Computed values

1. a free-standing (110) film of 6 cation layers cut from tetragonal (P42/nmc) HfO2, indexed on a 3.6 × 3.6 × 5.2 Å cell, with 2 NH3 taken up on each face per 26 Å² cell: r²SCAN on r²SCAN+rVV10 geometries (remark: not checked against measurements; it may have no barrier to the lower form; the bare film was held to its symmetry; only metastable) energy change from the bare film (per NH3 taken up, negative if favorable) -0.828 eV
2. HfO2 (polar orthorhombic, No. 29) doped with Sr and Nb on 6.25% and 12.5% of the cation sites respectively, zero stress, one Hf26Nb4Sr2O64 SQS supercell, coherent switching path through the t-phase: r2SCAN meta-GGA (remark: the same calculation in r2SCAN+rVV10 missed its lab check; the tetragonal structure is distorted; real films switch at far lower fields) intrinsic coercive field from the path's steepest slope (forward) 12.2 MV/cm, intrinsic coercive field from the path's steepest slope (backward) 15.9 MV/cm
3. O interstitial near the interface between Al2O3 and As-terminated In0.5Ga0.5As(001), 0.4 Å into the In0.5Ga0.5As from interface 1, the upper As-terminated (001) face of In0.5Ga0.5As against Al2O3, bonded to 3 Al at charge 0, bonded to 3 Al at charge -2: HSE06 hybrid DFT (remark: one site in one model; the defect moves or rebonds away from this site; its depth differs with its charge) net spin moment (charge state -2) 0.00 μB, length of the O atom's shortest bond, to Al (charge state -2) 1.729 Å, intrinsic atomic orbital (IAO) charge of the O atom (charge state -2) -0.91 e
4. zinc-blende aluminum phosphide (space group F-43m), Ag dopant on an Al site (Ag_Al), chemical potentials referenced to the elemental phases: HSE06 hybrid DFT (remark: not checked against measurements) formation energy with Fermi level in mid gap 3.56 eV, most stable charge with Fermi level in mid gap -1 e, formation energy with Fermi level at valence band top (charge +1) 3.57 eV, formation energy with Fermi level at valence band top (charge 0) 3.82 eV, formation energy with Fermi level at valence band top (charge -1) 4.70 eV, formation energy with Fermi level at valence band top (charge -2) 6.09 eV
5. adsorbate-free Al(111) surface, ordered monolayer of the phosphonic acid C6H6F9O3P (R-PO(OH)2 → RPO3H* + ½ H2, R = 1H,1H,2H,2H-perfluorohexyl), 2.9 × 10¹⁴ molecules/cm², 1 per cell: BEEF-vdW on rev-vdW-DF2 geometries (remark: this kind of calculation missed its lab check; such changes were mostly too negative; a thicker slab binds a little more weakly) change in work function on coating -0.32 eV
6. Ag diffusion along the Σ17 (410)[001] symmetric tilt grain boundary in fcc Cu: r2SCAN meta-GGA (remark: this method missed its lab check; may depend on the cell's width) activation energy including any defect formation (along [001]) 1.39 eV, activation energy in the easiest direction minus the bulk's -0.41 eV, activation energy in the easiest direction minus the bulk's, plus the segregation energy -1.28 eV
7. one adsorbed Cr atom on an Fe(100) substrate: RPBE (remark: the same calculation in r2SCAN+rVV10 missed its lab check on metal adatoms; functionals disagree on its spin) adsorption energy from the free atom (negative if bound) -2.709 eV
8. Ti2AlC (space group P63/mmc), interstitial Mg: optB86b-vdW on r²SCAN geometries (remark: not checked against measurements; it pushes an atom of Al off its site) solution energy (against bulk Mg) 1.88 eV
9. interstitial H near the interface of Hf0.5Zr0.5O2/SiO2 on Si(001), 0.6 Angstrom into the amorphous SiO2 layer from interface 2, the first SiO2–Hf0.5Zr0.5O2 interface, bonded to 1 O at charge +1, to 1 Hf at charge -1: r2SCAN meta-GGA (remark: one site in one model; the H stays a proton, with its electrons on the stack's own atoms; its depth differs with its charge; the same calculation in HSE06 missed its lab check) effective correlation energy U (charge 0) -1.64 eV
10. adatom of phosphorus on the RuAl(110) surface terminated by a mixed aluminum–ruthenium layer, P coverage 1.3 atoms/nm², lowest-energy site: r²SCAN+rVV10 on rescaled rev-vdW-DF2 geometries (remark: the same calculation in rev-vdW-DF2 missed its lab check on pure metals; the slab may have a lower magnetic state) adsorption energy (P taken from gaseous PH3 minus 3/2 H2, negative if exothermic) -2.17 eV
11. SiH3CH3 on Ru/Si-terminated CsCl-type RuSi(110) precovered with 7.2 Cl atoms per square nanometre, in-plane cell area 0.97 nm²: optB88-vdW//rev-vdW-DF2 (remark: the same calculation in rev-vdW-DF2 missed its lab check on clean surfaces; the layer rearranges into a higher form than its reference, and a lower one may exist; it may split as it lands) change in adsorption energy from the clean surface (positive if weaker) 0.58 eV
12. Si(001)-(2×1) surface terminated with hydrogen except at the reaction site, band of the symmetric Ge-Si stretch of Si bonded to two Cl and two Ge (mixed with the symmetric Si-Cl stretch of Cl bonded to Si; one mode per cell) at the reacting site after the step SiCl2(g) → SiCl2* (at the two atoms of one dimer (bare Ge and bare Ge)), in-plane cell area of 2.4 nm²: rev-vdW-DF2 (remark: the product may have lower forms; less sure, as it couples to atoms that were held) harmonic wavenumber 285 cm-1
13. alpha-alumina, Cu dopant on an Al site (Cu_Al), total magnetic moment 1 μB for q = -1 and 0 μB for q = -2: HISS (remark: this method missed its lab check) transition level above valence band (-1/-2) 5.66 eV, transition level below conduction band (-1/-2) 3.78 eV
14. amorphous In-Ga-O with In:Ga = 2:1, O atom (of a hydroxyl; neighbours Ga at 1.93 Å (which has 5 O), In at 2.21 Å (6 O), Ga at 2.34 Å (5 O); H at 0.983 Å; 0.98 Å from the defect) at interstitial H (charge +1; as a hydroxyl; nearest metals Ga at 2.4 Å, In at 2.6 Å, Ga at 2.8 Å, Ga at 2.9 Å and In at 3.0 Å), broadening of 1 eV, energy axis shifted so the ZnO peak matches experiment: r²SCAN with a full core hole (remark: such values missed their lab check; a learned potential made the glass) onset of the O K-edge absorption (where the cross-section reaches 0.25 Mb) 533.70 eV, centroid of the O K-edge absorption (over 528 to 548 eV) 539.60 eV, peak energy of the O K-edge absorption (1st of 2 peaks) 537.3 eV, peak energy of the O K-edge absorption (2nd of 2 peaks) 539.4 eV
15. the reaction CHCHC* → CHC* + CH* on Ir(100): rev-vdW-DF2 (remark: not checked against measurements) reaction energy (each species adsorbed separately) -0.79 eV
16. Ru(0001), with a quarter layer of O in hcp hollows (2×2), band of the umbrella of CH3 bonded to C (mixed with the scissor of CH2 bonded to C and two Ru; 2 modes per cell) at the reacting site after the step ZnEt2 → ZnEt* + Et*, in-plane cell area of 1.0 nm²: rev-vdW-DF2 (remark: such values missed their lab check in r2SCAN+rVV10; the product may have lower forms) harmonic wavenumber (intensity-weighted mean) 1361 cm-1
17. single S_ad on clean W2N(001) (β-Mo2N type, tetragonal): RPBE (remark: not checked against measurements; the surface is metastable, as it has a lower form) adsorption energy from the free atom (negative if bound) -5.407 eV
18. amorphous In-Ga-Zn oxide (In:Ga:Zn = 4:1:1), Zn atom (neighbours O at 2.00, 2.04, 2.10, 2.18 and 2.20 Å; nearest metal In at 3.09 Å), defect-free, quenched sample 6: r2SCAN meta-GGA (remark: not checked against measurements; a learned potential made the glass) initial-state Zn 1s binding-energy shift (relative to its element's mean in the defect-free film) -0.25 eV
19. amorphous Ga-Zn oxide (Ga:Zn = 5:1), O atom (bonded to 2 Ga and 1 Zn; 3.85 Å from the defect) at an O vacancy with one H 2.1 Å away (charge -1; as H on metal; the missing O was bonded to 3 Ga; the metals nearest to the vacant site are Ga at 1.5 Å, Ga at 1.6 Å, Ga at 2.1 Å, Ga at 3.2 Å and Zn at 3.3 Å): r2SCAN meta-GGA (remark: not checked against measurements; a learned potential made the glass; metals trap two of the electrons; without the cell's charged background, about 0.2 eV higher per unit of positive charge; with the core hole its sign may differ) initial-state O 1s binding-energy shift (relative to its element's mean in the defect-free film) -0.03 eV, initial-state O 1s binding-energy shift (relative to the same atom without the defect) -0.09 eV
20. amorphous SiO2 with a surface OH density of 4.1 nm⁻², C atom (in a molecule with no bond to the surface; bonded to O and Co; one of 6 alike) of intact adsorbed dicobalt hexacarbonyl tert-butylacetylene, adsorbed at a surface density of 0.69 × 10¹⁴ per cm²: r²SCAN ΔSCF on r²SCAN+rVV10 geometries (remark: not checked against measurements; one small patch, and a learned potential made the glass; the surface is metastable, as it has a lower form) initial-state part of the C 1s shift (relative to C bonded to O and Co in gaseous CCTBA, a mean over 6 such atoms) 0.02 eV
21. CHCHCHCHCH adsorbed on Rh(100): rev-vdW-DF2 net Bader charge on the adsorbate -0.51 e, work function change on adsorption (one adsorbate per 1.16 nm²) -0.65 eV, highest harmonic wavenumber of the adsorbate 3011 cm-1
22. amorphous Ga-Zn oxide (Ga:Zn = 2:1), Ga atom (bonded to 4 O; 2.13 Å from the defect) at an O vacancy holding one H (charge +1; as H on metal; the missing O was bonded to 2 Ga and 1 Zn; nearest metals Ga at 1.6 Å, Zn at 1.9 Å, Ga at 2.1 Å, Zn at 3.4 Å and Zn at 3.7 Å): LAK on r²SCAN geometries (remark: such values missed their lab check; a learned potential made the glass) quadrupole coupling C_Q of ⁷¹Ga 20.9 MHz
23. reaction AlCpI2* → AlI2* + (Cp)* on Al/Rh-terminated RhAl(110): harmonic transition-state theory on r²SCAN+rVV10//rev-vdW-DF2 (remark: the same calculation in rev-vdW-DF2 missed its lab check on barriers; an adsorbate's ring lies on the surface, and has nearly left its metal; the barrier may be far too high, as the path may not begin at the reactant's lowest pose; only an estimate, as no saddle converged) log10 of the forward rate constant in s⁻¹ (200 °C) 9.0, log10 of the forward rate constant in s⁻¹ (300 °C) 9.6, log10 of the forward rate constant in s⁻¹ (400 °C) 10.1
24. cobalt disilicide (CoSi2) (space group Fm-3m), one added atom of gallium, occupying a Co site after displacing its Co atom: RPBE (remark: not checked against measurements; probably only metastable against splitting into two defects) formation energy relative to that of Ga's most stable site (extreme Co-rich limit, where a native defect costs no energy) 1.26 eV, formation energy relative to that of Ga's most stable site (extreme Si-rich limit, where a native defect costs no energy) 1.01 eV, formation energy relative to that of Ga's most stable site (chemical potentials midway between their two extremes) 1.04 eV
25. 2H-MoSe2 (P63/mmc) with V on 4.17% of the Mo sites (6.7×10²⁰ cm⁻³), bulk layered crystal, periodic array of neutral dopants, at the undoped r2SCAN+rVV10 lattice, no spin-orbit coupling: HSE06 on r²SCAN+rVV10 geometries (remark: not checked against measurements) shift of the valence band edge on doping (aligned at the host's cores) 0.113 eV, spectral weight kept by the valence band edge 96 %, share of the valence band edge on V 5.4 %, shift of the conduction band edge on doping (aligned at the host's cores) 0.042 eV, spectral weight kept by the conduction band edge 99 %, share of the conduction band edge on V 1.3 %
26. gas-phase dissociation Mo(vtms)(CO)4⁻ → Mo(vtms)(CO)3⁻ (rearranged) + CO, vtms: vinyltrimethylsilane: ωB97M-V//ωB97X-D3(BJ) (remark: not checked against measurements) dissociation energy at 0 K 1.32 eV
27. clean Nb(110) surface after uptake of 3.3 F atoms/nm², surface area of 0.92 nm² per cell: r²SCAN+rVV10 mean Bader charge before the modification (surface Nb bonded to 1 F of the added atoms) -0.10 e, mean Bader charge after the modification (surface Nb bonded to 1 F of the added atoms) 0.15 e, mean length of the intact back bonds to Nb before the modification (surface Nb bonded to 1 F of the added atoms) 2.827 Å, mean length of the intact back bonds to Nb after the modification (surface Nb bonded to 1 F of the added atoms) 2.844 Å
28. N on O's site with added F near the interface of amorphous Al2O3 on amorphous InGaZnO4, 6.5 Å into the amorphous InGaZnO4 from interface 1: HSE06 hybrid DFT (remark: one site in one model; a metastable level; the glass itself may hold the carrier; includes a wider rearrangement of the stack; an unsure charge correction; its depth differs with its charge; this method missed its lab check) transition level above valence band of amorphous InGaZnO4 (+6/+5) 2.28 eV, transition level above valence band of amorphous InGaZnO4 (+5/+4) 0.89 eV
29. a-HfO2 on a-SiO2, Si atom (bonded to 4 O at 1.59 to 1.72 Å; 3.8 Å from the defect's centre; 1.7 Å into the amorphous SiO2 from the interface) at an O vacancy with added H (charge +3; 0.9 Å into the amorphous HfO2 from the interface) in a stack: HSE06 hybrid DFT (remark: one small model of the interface; includes a wider rearrangement of the stack; atoms move off their sites; the passivant doesn't stay bonded at the defect) intrinsic-atomic-orbital (IAO) charge of Si (ground state) 1.80 e
30. H transfer to the surface (Si2H6* → SiH3SiH2* + H*) on the Si-terminated Mo3Si(110) slab with a preadsorbed Cl layer of 8.9 atoms nm⁻², in-plane cell area 1.35 nm²: harmonic transition-state theory on RPBE//rev-vdW-DF2 (remark: the layer rearranges into a higher form than its reference, and a lower one may exist; no saddle, and the path may rise further) log10 of the backward rate constant in s⁻¹ (300 °C, per site at unit coverages) 7.4, log10 of the reaction probability per collision from the gas (300 °C, if the layer doesn't block it) -24.5
31. ferroelectric o-phase (Pca21) Hf0.5Zr0.5O2 (001) layer between two grounded N-terminated TiN (111) contacts, 8 cation planes thick, ordered alloy, rock-salt TiN strained to fit the film, abrupt single-domain model, polarization counted from cubic fluorite, with 1/2 H added for each outermost cation at its top interface, polarized away from the top interface, planes counted from the interface that the polarization points away from: r²SCAN+rVV10 (remark: not checked against measurements; an electrode reconstructed) density of states at the Fermi level in cation plane 7 0.00076 per eV per cation, density of states at the Fermi level in cation plane 8 0.012 per eV per cation
32. bilayer of α-In2Se3-type In2Te3 (fourfold side down) on α-In2Se3-type In2Te3 (fourfold side up) in AcBbA BaAcB stacking, site order: bottom to top, uppercase = anion: rev-vdW-DF2 (remark: not checked against measurements) valence band maximum relative to the vacuum above -5.631 eV, conduction band minimum relative to the vacuum above -5.265 eV